Simulation summary

Task: estimate the HSE06 result for Pb3Se2Br2 in C2/m.
Answer: calculated minimum direct band gap 1.69 eV, bandgap calculated with spin–orbit coupling (SOC) 1.14 eV and calculated smallest same-k valence-to-conduction gap with SOC 1.14 eV
Experiment gives Pb3Se2Br2 (cubic) a band gap of 1.48 eV.

Q: What does r2SCAN+rVV10 give for orthorhombic inverse perovskite Sr3SiO?
A: The pressure derivative of the band gap is -48.4 meV/GPa, the calculated V(dE_g/dV) is 2.51 eV, the calculated slope of the minimum direct gap vs. ln(V/V_0) is 2.51 eV and the B is 51.9 GPa.

Task: estimate the r2SCAN+rVV10 result for CsIClF in R3m.
Answer: Cs-site V_zz -0.83 ×10²¹ V/m², Cs-site field-gradient asymmetry parameter 0.00, magnitude of e²qQ/h at the Cs site 0.069 MHz, highest pure quadrupole resonance frequency of cesium 0.015 MHz, I-site V_zz 189 ×10²¹ V/m² and I-site field-gradient asymmetry parameter 0.00

Q: What does r2SCAN give for CaLaPd8B2 in P6/mmm?
A: The ρ × λ (worst axis) is 43.0 ×10⁻¹⁶ Ω m².

Q: What does r2SCAN+rVV10 give for Cs5Br4F in I4?
A: The VB1–VB2 splitting is 0.00 eV.

Q: What does r2SCAN give for TiPd3Zn in C2/m?
A: The E_f is -0.6 eV/atom.

Task: estimate the r2SCAN+U result for Cd2CoNpO6 in P21/c.
Answer: calculated energy gap 1.8 eV

Task: estimate the HSE06 result for C12H8FeN4S2 in C2/c.
Answer: calculated minimum direct band gap 2.45 eV and bandgap calculated with spin–orbit coupling (SOC) 2.45 eV

Task: estimate the r2SCAN result for VPd6Cu5 in Cmmm.
Answer: elastic tensor component C44 97.1 GPa, elastic tensor component C55 102 GPa and elastic tensor component C66 56.9 GPa

Q: What does r2SCAN give for ZnAl2 in Pnma?
A: The wavelength at the reflectance minimum is 690 nm and the dip reflectivity R_dip is 73 %.

Task: estimate the r2SCAN result for Nb2V4W5 in P-1.
Answer: DOS at the Fermi level (SOC included) 0.89 per eV per atom and cohesive energy E_c including the spin-orbit interaction 6.32 eV/atom

Task: estimate the r2SCAN+rVV10 shifted to the HSE06 gap result for K2SmHoTe4 in P2/m (remark: 4f levels left out).
Answer: calculated absorption onset energy minus bandgap 0.88 eV, direct absorption onset at α = 10 μm⁻¹ 2.86 eV, α_direct at λ = 589 nm 0.066 per μm and theoretical maximum power conversion efficiency of a 0.5 μm thick solar cell from direct absorption 7.3 %

Task: estimate the r2SCAN+rVV10 result for Rb3Np2PuS6 in C2/m.
Answer: VBM offset between the two spin channels 2.11 eV and opposite-spin conduction band edge above the CBM 0.59 eV

Task: estimate the r2SCAN+U result for Mn2FeAlO6 in P1.
Answer: CBM effective mass 1.80 m₀

Q: What does r2SCAN give for InGa6Sn in Amm2?
A: The C_abs/V of a small sphere in water (400–700 nm) is 4.4 μm²/μm³ and the C_abs/V of a small sphere in water (700–1350 nm) is 1.1 μm²/μm³.

Task: estimate the r2SCAN result for Ba8MgIn2 in Immm.
Answer: density of states at the Fermi energy 0.63 per eV per atom

Task: estimate the HSE06 result for Na6O(PO4)I in F-43m.
Answer: calculated minimum direct band gap 4.13 eV, bandgap calculated with spin–orbit coupling (SOC) 4.04 eV and calculated smallest same-k valence-to-conduction gap with SOC 4.11 eV

Task: estimate the r2SCAN+U shifted to the HSE06 gap result for BiNi2InO6 in R3.
Answer: ordinary refractive index at 589 nm 2.59 and refractive index n in the crystallographic c direction at λ = 589 nm 2.50

Q: What does r2SCAN give for Li2TcO4 in I-42d?
A: The valence-band hole effective mass within the ab plane is 19 m₀ and the m_h* along c is 3.2 m₀.

Task: estimate the HSE06 result for K6SnI8 in Fm-3m.
Answer: calculated energy gap 3.7 eV

Q: What does HSE06 give for Ti2O2F3 in Cc?
A: The largest unsigned sphere-projected magnetic moment among titanium sites is 0.65 μB.

Q: What does r2SCAN+U give for SnW3(PO4)6 in P1?
A: The E_f is -2.3 eV/atom.

Q: What does r2SCAN give for MgCu5In2 in P4/mmm?
A: The E_f is 0.0 eV/atom.

Task: estimate the r2SCAN+rVV10 result for Ba2GeSbAs in P2_1/m.
Answer: mean Bader effective charge Q_B of Ba 1.31 e, mean Bader effective charge Q_B of Ge -0.28 e, mean Bader effective charge Q_B of Sb -0.99 e and mean Bader effective charge Q_B of As -1.34 e